Simulation summary

When CrTeSe (P3m1, no. 156) is calculated with r2SCAN+rVV10, the ρλ product along the least favorable axis is 42.0 ×10⁻¹⁶ Ω m² and the transport spin polarization is 25 %.

We ran DFT (r2SCAN) on CaIrSb (Pnma) and found that its ρλ product along the least favorable axis is 25.3 ×10⁻¹⁶ Ω m².

We ran DFT (r2SCAN) on ScPtAl₄Ge₂ (R3̄m, no. 166) and found that its ρλ product along the least favorable axis is 65.8 ×10⁻¹⁶ Ω m².

We ran DFT (r2SCAN) on Y₂Mo₄Al₃C₃ (C2/c, no. 15) and found that its ρλ product along the least favorable axis is 33.4 ×10⁻¹⁶ Ω m².